Simulation summary

monoclinic zirconium(IV) oxide, C(O)–Ga(Zr) center
functional: hybrid DFT (HSE06)
metastable double acceptor level (-1/-2) above E_v: 3.46 eV
metastable double acceptor level (-1/-2) below E_c: 1.75 eV
metastable triple acceptor level (-2/-3) above E_v: 3.21 eV
metastable triple acceptor level (-2/-3) below E_c: 1.99 eV

hafnon (hafnium(IV) silicate), F(O)–Y(Hf) center
functional: DFT (r2SCAN)
metastable acceptor ionization energy (0/-1): 5.76 eV

orthorhombic hafnium(IV) oxide (Pca2₁), Si(Hf)–Y(Hf) center
functional: PBE0
metastable double acceptor level (-1/-2) above E_v: 5.65 eV
metastable triple acceptor level (-2/-3) above E_v: 5.60 eV

Si2N2O (Cmc21), Al on Si's site next to C on N's site
functional: DFT (r2SCAN)
remark: the host may rearrange around Al_Si–C_N(+2)
metastable double donor level (+2/+1) above E_v: 0.48 eV

rutile tin(IV) oxide (P4₂/mnm), In(Sn)–N(O) center
functional: hybrid DFT (HSE06)
metastable triple donor level (+3/+2) above E_v: 1.83 eV
metastable triple donor level (+3/+2) below E_c: 1.02 eV
metastable double donor level (+2/+1) above E_v: 1.26 eV
metastable double donor level (+2/+1) below E_c: 1.58 eV
metastable donor level (+1/0) above E_v: 1.54 eV
metastable donor ionization energy (+1/0): 1.30 eV

β-Si3N4 (P63/m), interstitial O
functional: DFT (r2SCAN)
remark: the host may rearrange around O_i(-2)
metastable double acceptor level (-1/-2) above E_v: 1.82 eV

sapphire (aluminum(III) oxide), C(O)–Si(Al) center
functional: DFT (r2SCAN)
remark: C_O–Si_Al(+5) has rearranged away from the named sites; C_O–Si_Al(+5) may not be converged; the host may rearrange around C_O–Si_Al(+5)
metastable transition level (+5/+4) above E_v: 0.51 eV

h-BN (P63/mmc), C on B's site next to a vacancy of N
functional: hybrid DFT (HSE06)
remark: C_B–v_N can rearrange into a lower defect
metastable acceptor ionization energy (0/-1): 4.29 eV
metastable acceptor level (0/-1) below E_c: 1.27 eV
metastable double acceptor level (-1/-2) above E_v: 3.54 eV
metastable double acceptor level (-1/-2) below E_c: 2.01 eV

monoclinic ordered Hf₀.₅Zr₀.₅O₂ (Pc), Al(Zr)–Ga(Hf) center, alloy in an ordered configuration
functional: DFT (r2SCAN)
remark: some electrons of Al_Zr–Ga_Hf(-4) may be the host's own; the host may rearrange around Al_Zr–Ga_Hf(-4)
metastable transition level (-3/-4) above E_v: 4.52 eV

alpha-tin(II) oxide (P4/nmm), In(Sn)–Na(Sn) center
functional: hybrid DFT (HSE06)
metastable acceptor ionization energy (0/-1): 0.16 eV
metastable acceptor level (0/-1) below E_c: 0.45 eV
metastable double acceptor level (-1/-2) above E_v: 0.04 eV
metastable double acceptor level (-1/-2) below E_c: 0.58 eV

w-aluminium nitride, C(N)–Zn(Al) center
functional: hybrid DFT (HSE06)
remark: C_N–Zn_Al(+3) has rearranged away from the named sites
metastable triple donor level (+3/+2) above E_v: 1.25 eV
metastable triple donor level (+3/+2) below E_c: 4.35 eV

cubic yttrium sesquioxide (Ia3̄), Ge(Y)–Hᵢ center
functional: hybrid DFT (HSE06)
remark: some electrons of Ge_Y–H_i(-4) may be the host's own
metastable transition level (-3/-4) above E_v: 5.48 eV
metastable transition level (-3/-4) below E_c: 0.18 eV

zinc-blende GaAs (F-43m), As on Ga's site next to interstitial H
functional: hybrid DFT (HSE06)
metastable donor level (+1/0) above E_v: 1.12 eV
metastable donor ionization energy (+1/0): 0.23 eV
metastable acceptor ionization energy (0/-1): 1.10 eV
metastable acceptor level (0/-1) below E_c: 0.25 eV

cubic aluminium arsenide, Be(Al)–V(Al) center
functional: hybrid DFT (HSE06)
remark: Be_Al–v_Al can rearrange into a lower defect
metastable double acceptor level (-1/-2) above E_v: 0.97 eV
metastable double acceptor level (-1/-2) below E_c: 1.12 eV

cubic scandium sesquioxide (Ia3̄), F(O)–Si(Sc) center
functional: hybrid DFT (HSE06)
metastable double acceptor level (-1/-2) above E_v: 5.29 eV
metastable double acceptor level (-1/-2) below E_c: 0.41 eV

anatase titanium(IV) oxide, Nb(Ti)–V(Ti) center
functional: hybrid DFT (HSE06)
remark: the host may rearrange around Nb_Ti–v_Ti(+1); the host may rearrange around Nb_Ti–v_Ti(0)
metastable donor level (+1/0) above E_v: 2.04 eV
metastable donor ionization energy (+1/0): 1.61 eV